Formula  Symmetry  Theory  Result
Cu1 Ni2 Zn9  P-1  DFT-r2SCAN  average QTAIM atomic volume of Ni 12.7 Å³; average QTAIM atomic volume of Cu 13.0 Å³; average QTAIM atomic volume of Zn 12.9 Å³
ReO3-type AlF3  -  DFT-r2SCAN  average QTAIM atomic volume of Al 3.0 Å³; average QTAIM atomic volume of F 13.9 Å³
Cu1 Ga5 O8  F-43m  DFT-r2SCAN  average QTAIM atomic volume of Cu 12.5 Å³; average QTAIM atomic volume of Ga 7.5 Å³; average QTAIM atomic volume of O 11.8 Å³
Ca2CuAu3Ge4  P-4m2  DFT-r2SCAN  average QTAIM atomic volume of Ca 14.2 Å³; average QTAIM atomic volume of Cu 15.5 Å³; average QTAIM atomic volume of Au 25.6 Å³; average QTAIM atomic volume of Ge 19.2 Å³
Co2 Fe5 Ni3  C2/m  DFT-r2SCAN  average QTAIM atomic volume of Fe 10.8 Å³; average QTAIM atomic volume of Co 12.0 Å³; average QTAIM atomic volume of Ni 12.0 Å³
C6H14Cl6N2Pt  R-3m  r2SCAN+rVV10  average QTAIM atomic volume of N 8.2 Å³; average QTAIM atomic volume of H 5.0 Å³; average QTAIM atomic volume of Pt 14.2 Å³; average QTAIM atomic volume of C 7.9 Å³; average QTAIM atomic volume of Cl 27.9 Å³
Ga3 La1 Zn9  C2/m  DFT-r2SCAN  average QTAIM atomic volume of La 22.3 Å³; average QTAIM atomic volume of Zn 15.5 Å³; average QTAIM atomic volume of Ga 17.4 Å³
Al3 Pd4 Sc1  R-3m  DFT-r2SCAN  average QTAIM atomic volume of Sc 9.8 Å³; average QTAIM atomic volume of Pd 21.9 Å³; average QTAIM atomic volume of Al 7.8 Å³
Co1 O7 P2 Sr1  P21/c  r2SCAN+U  average QTAIM atomic volume of Sr 16.7 Å³; average QTAIM atomic volume of Co 10.5 Å³; average QTAIM atomic volume of P 2.8 Å³; average QTAIM atomic volume of O 15.2 Å³
Cl12 Cs1 Li3 Pb4  Im-3  r2SCAN+rVV10  average QTAIM atomic volume of Cs 38.3 Å³; average QTAIM atomic volume of Li 4.4 Å³; average QTAIM atomic volume of Pb 23.8 Å³; average QTAIM atomic volume of Cl 34.8 Å³
Au4 Ho1  I4/m  DFT-r2SCAN  average QTAIM atomic volume of Ho 14.0 Å³; average QTAIM atomic volume of Au 20.1 Å³
ordered In0.2Ga0.8Sb  R3m  r2SCAN+rVV10  average QTAIM atomic volume of In 26.0 Å³; average QTAIM atomic volume of Ga 21.0 Å³; average QTAIM atomic volume of Sb 37.3 Å³
B4 Eu1 O12 Sc3  C2/c  DFT-r2SCAN  average QTAIM atomic volume of Eu 15.6 Å³; average QTAIM atomic volume of Sc 8.4 Å³; average QTAIM atomic volume of B 1.5 Å³; average QTAIM atomic volume of O 14.3 Å³
S1 Sb2 Ti6  P-62m  DFT-r2SCAN  average QTAIM atomic volume of Ti 12.7 Å³; average QTAIM atomic volume of Sb 29.1 Å³; average QTAIM atomic volume of S 19.3 Å³
ScZr2  Cmcm  DFT-r2SCAN  average QTAIM atomic volume of Sc 14.3 Å³; average QTAIM atomic volume of Zr 28.4 Å³
La2Au4Al3Ge  P-4m2  DFT-r2SCAN  average QTAIM atomic volume of La 22.4 Å³; average QTAIM atomic volume of Au 29.6 Å³; average QTAIM atomic volume of Al 9.1 Å³; average QTAIM atomic volume of Ge 18.2 Å³